When a single Rh adatom on a 2-ML pseudomorphic Ir film on Rh(111) is calculated with PBEsol (remark: not checked against measurements; the added element's arrangement is assumed), the hopping diffusion barrier E_hop along the lowest-barrier direction is 0.215 eV.

When tetraisopropoxohafnium adsorbed on a full inhibitor layer of bis(dimethylamino)dimethylsilane (bound by SiMe2(NMe2)2 → SiC4H12N* + C2H6N*; 1.3 per nm²), less one molecule per cell, on bare W(110) surface (1.48 nm² cell) is calculated with transition-state theory on optB88-vdW//r2SCAN+rVV10 (remark: not checked against measurements; with estimated vibrations), the Arrhenius desorption activation energy of the intact molecule at 250 °C is 2.82 eV, the common logarithm of k_des in s⁻¹ for the molecularly adsorbed species leaving intact at 150 °C is -10.9, the common logarithm of k_des in s⁻¹ for the molecularly adsorbed species leaving intact at 250 °C is -4.5 and the common logarithm of k_des in s⁻¹ for the molecularly adsorbed species leaving intact at 350 °C is -0.2.

We ran rev-vdW-DF2 on Ru_2 cluster on the clean m-ZrO2(-111) surface (lowest form found, unreacted with the surface) (remark: the same calculation in r2SCAN+rVV10 missed its lab check; rests on an intact structure that is metastable against reacting with the surface) and found that its average adatom–adatom binding energy per atom of the cluster, isolated-adatom reference (positive = attractive) is 0.67 eV and its dissociation energy for loss of one atom as an isolated adatom is 1.34 eV.

We ran PBE0-D3(BJ)/SMD//B3LYP-D4 on the reaction H2O2 + GeH3(GeH3) → H2O + GeH2(OH)(GeH3) in aqueous solution (undissociated molecules at 1 mol/L in pure water, no explicit solvent) (remark: checked against only a few measurements) and found that its free-energy change ΔG from reactants to products at 25 °C is -348.7 kJ/mol.